First-principles data

When A15 W3Si (Pm-3n) is calculated with PBEsol, the Poisson's ratio (Hill average) is 0.284, the longitudinal speed of sound in a polycrystal is 5.506 km/s, the transverse speed of sound in a polycrystal is 3.024 km/s and the elastic Debye temperature is 409.7 K.
When monoclinic HfGeN2O (Cc) is calculated with PBEsol (remark: doubtful: two programs disagree under PBEsol), the Poisson's ratio (Hill average) is 0.333 and the longitudinal speed of sound in a polycrystal is 4.622 km/s.
When cubic TaRhNi4 (F-43m) is calculated with r2SCAN, the Poisson's ratio (Hill average) is 0.294, the longitudinal speed of sound in a polycrystal is 5.935 km/s, the transverse speed of sound in a polycrystal is 3.204 km/s and the elastic Debye temperature is 466.2 K.
We ran PBEsol on Ba2CrNbO6 (Fm-3m) (remark: not the ground state) and found that its Poisson's ratio (Hill average) is 0.245, its longitudinal speed of sound in a polycrystal is 6.867 km/s, its transverse speed of sound in a polycrystal is 3.992 km/s and its elastic Debye temperature is 564.7 K.
We ran r2SCAN on cubic ZrPtPd4 (F-43m) and found that its Poisson's ratio (Hill average) is 0.335, its longitudinal speed of sound in a polycrystal is 4.871 km/s, its transverse speed of sound in a polycrystal is 2.425 km/s and its elastic Debye temperature is 320.4 K.
When tetragonal ordered La2FeAl0.5Ga0.5C (I4/mmm) is calculated with PBEsol, the Poisson's ratio (Hill average) is 0.299.
When cubic Nb2Ru6B (Fm-3m) is calculated with PBEsol, the Poisson's ratio (Hill average) is 0.284, the longitudinal speed of sound in a polycrystal is 6.730 km/s, the transverse speed of sound in a polycrystal is 3.694 km/s and the elastic Debye temperature is 514.9 K.
We ran r2SCAN on L12 TaIr3 (Pm-3m) and found that its Poisson's ratio (Hill average) is 0.234, its longitudinal speed of sound in a polycrystal is 5.570 km/s, its transverse speed of sound in a polycrystal is 3.283 km/s and its elastic Debye temperature is 440.3 K.
We ran r2SCAN on cubic Cu3NiTe4 (P-43m) and found that its Poisson's ratio (Hill average) is 0.327, its longitudinal speed of sound in a polycrystal is 2.646 km/s, its transverse speed of sound in a polycrystal is 1.341 km/s and its elastic Debye temperature is 155.2 K.
We ran PBEsol on A15 V3Pt (Pm-3n) and found that its Poisson's ratio (Hill average) is 0.307, its longitudinal speed of sound in a polycrystal is 5.958 km/s, its transverse speed of sound in a polycrystal is 3.142 km/s and its elastic Debye temperature is 439.9 K.
When M'-lutetium tantalate is calculated with MACE-MPA-0 (machine-learned potential), the Poisson's ratio (Hill average) is 0.311, the longitudinal speed of sound in a polycrystal is 4.809 km/s, the transverse speed of sound in a polycrystal is 2.521 km/s and the elastic Debye temperature is 360.4 K.
When cubic V6IrAu (Pm-3) is calculated with PBEsol, the Poisson's ratio (Hill average) is 0.301, the longitudinal speed of sound in a polycrystal is 5.952 km/s, the transverse speed of sound in a polycrystal is 3.176 km/s and the elastic Debye temperature is 443.2 K.
When ZrPtNi4 (F-43m) is calculated with r2SCAN, the Poisson's ratio (Hill average) is 0.295, the longitudinal speed of sound in a polycrystal is 5.634 km/s, the transverse speed of sound in a polycrystal is 3.039 km/s and the elastic Debye temperature is 433.2 K.
We ran HISS on rhombohedral LiAgPbMnCl6 (R3) and found that its Poisson's ratio (Hill average) is 0.342, its longitudinal speed of sound in a polycrystal is 3.379 km/s, its transverse speed of sound in a polycrystal is 1.654 km/s and its elastic Debye temperature is 188.2 K.
We ran PBEsol on Pu2SeS (P4/mmm) and found that its Poisson's ratio (Hill average) is 0.269, its longitudinal speed of sound in a polycrystal is 3.575 km/s, its transverse speed of sound in a polycrystal is 2.011 km/s and its elastic Debye temperature is 235.8 K.
When cubic Mo3As (Pm-3n) is calculated with SG4, the Poisson's ratio (Hill average) is 0.328, the longitudinal speed of sound in a polycrystal is 6.204 km/s, the transverse speed of sound in a polycrystal is 3.142 km/s and the elastic Debye temperature is 427.1 K.
When cubic SrCa3Pt (Pm-3m) is calculated with PBEsol, the Poisson's ratio (Hill average) is 0.264.
When orthorhombic FeIr2Rh (Pmm2) is calculated with PBEsol (remark: not the ground state), the Poisson's ratio (Hill average) is 0.253, the longitudinal speed of sound in a polycrystal is 5.415 km/s, the transverse speed of sound in a polycrystal is 3.115 km/s and the elastic Debye temperature is 435.2 K.
When Zr3Zn2O (P4132) is calculated with PBEsol, the Poisson's ratio (Hill average) is 0.272, the longitudinal speed of sound in a polycrystal is 5.710 km/s, the transverse speed of sound in a polycrystal is 3.193 km/s and the elastic Debye temperature is 422.8 K.
When rhombohedral Mn3Co2Te6 (R-3) is calculated with PBEsol, the Poisson's ratio (Hill average) is 0.260, the longitudinal speed of sound in a polycrystal is 3.779 km/s, the transverse speed of sound in a polycrystal is 2.154 km/s and the elastic Debye temperature is 263.4 K.
We ran PBEsol on cubic Mo3Rh (Pm-3n) and found that its Poisson's ratio (Hill average) is 0.335, its longitudinal speed of sound in a polycrystal is 6.269 km/s, its transverse speed of sound in a polycrystal is 3.120 km/s and its elastic Debye temperature is 423.4 K.
When Ga2Se5 (C2/m) is calculated with r2SCAN+D3(BJ) (remark: doubtful), the Poisson's ratio (Hill average) is 0.222.
We ran SevenNet-0 (machine-learned potential) on cubic PuPd2 (Fd-3m) and found that its Poisson's ratio (Hill average) is 0.440.
When orthorhombic SrEuAg2Cu2Ge4 (C222) is calculated with r2SCAN, the Poisson's ratio (Hill average) is 0.275, the longitudinal speed of sound in a polycrystal is 4.247 km/s, the transverse speed of sound in a polycrystal is 2.365 km/s and the elastic Debye temperature is 290.7 K.